Calculated properties

With r²SCAN, we obtain for Li2Sr4Si4ON8 in P4/mnc, no. 128 an average Bader volume of Li of 2.7 Å^3, an average Bader volume of Sr of 17.3 Å^3, an average Bader volume of Si of 3.1 Å^3, an average Bader volume of O of 15.4 Å^3 and an average Bader volume of N of 17.4 Å^3.

With r2SCAN+rVV10, we obtain for Pb2Bi2Te4S in P-3m1, no. 164 an average Bader volume of Pb of 26.0 Å^3, an average Bader volume of Bi of 27.1 Å^3, an average Bader volume of Te of 40.0 Å^3 and an average Bader volume of S of 28.8 Å^3.

Calculations on TlPm(SO4)2 in C2/m, no. 12 with r²SCAN yield an average Bader volume of Tl of 32.2 Å^3, an average Bader volume of Pm of 16.6 Å^3, an average Bader volume of S of 3.6 Å^3 and an average Bader volume of O of 17.7 Å^3.

Calculations on Ba3Au3As2 in Cmcm with r2SCAN+rVV10 yield an average Bader volume of Ba of 27.3 Å^3, an average Bader volume of Au of 31.3 Å^3 and an average Bader volume of As of 29.6 Å^3.

Calculations on BaMg3Pb2 in C2/m, no. 12 with r²SCAN yield an average Bader volume of Ba of 31.8 Å^3, an average Bader volume of Mg of 10.9 Å^3 and an average Bader volume of Pb of 57.9 Å^3.

Calculations on SrLa4Y3Se8 in R-3m, no. 166 with r2SCAN+rVV10 yield an average Bader volume of Sr of 17.7 Å^3, an average Bader volume of La of 23.8 Å^3, an average Bader volume of Y of 16.3 Å^3 and an average Bader volume of Se of 32.7 Å^3.

Calculations on BaAu2Al3 in C2/m, no. 12 with r²SCAN yield an average Bader volume of Ba of 28.2 Å^3, an average Bader volume of Au of 35.8 Å^3 and an average Bader volume of Al of 11.4 Å^3.

Calculations on CrNiRhIr in Pmm2 with r²SCAN yield an average Bader volume of Cr of 9.4 Å^3, an average Bader volume of Ni of 10.3 Å^3, an average Bader volume of Rh of 15.2 Å^3 and an average Bader volume of Ir of 16.7 Å^3.

Calculations on FeCo4 in R-3m, no. 166 with r²SCAN yield an average Bader volume of Fe of 10.7 Å^3 and an average Bader volume of Co of 11.3 Å^3.

With r²SCAN, we obtain for Y5BSe4 in I4/m, no. 87 an average Bader volume of Y of 15.9 Å^3, an average Bader volume of B of 27.1 Å^3 and an average Bader volume of Se of 31.5 Å^3.

Calculations on Sc2MoPt9 in P4/mmm, no. 123 with r²SCAN yield an average Bader volume of Sc of 9.2 Å^3, an average Bader volume of Mo of 12.2 Å^3 and an average Bader volume of Pt of 17.4 Å^3.

Calculations on Cs in Fm-3m with r²SCAN yield an average Bader volume of Cs of 122.9 Å^3.

Calculations on ZnCrRhO4 in Imma, no. 74 with r2SCAN+U yield an average Bader volume of Zn of 10.9 Å^3, an average Bader volume of Cr of 7.6 Å^3, an average Bader volume of Rh of 11.7 Å^3 and an average Bader volume of O of 11.1 Å^3.

With r²SCAN, we obtain for In3GaSn in P21/m, no. 11 an average Bader volume of In of 25.5 Å^3, an average Bader volume of Ga of 22.1 Å^3 and an average Bader volume of Sn of 28.3 Å^3.

With r²SCAN, we obtain for Y5Pd4Au in P4/mmm, no. 123 an average Bader volume of Y of 15.5 Å^3, an average Bader volume of Pd of 27.5 Å^3 and an average Bader volume of Au of 29.6 Å^3.

Calculations on CuScSe2 in P21/c with r²SCAN yield an average Bader volume of Cu of 14.0 Å^3, an average Bader volume of Sc of 10.8 Å^3 and an average Bader volume of Se of 29.2 Å^3.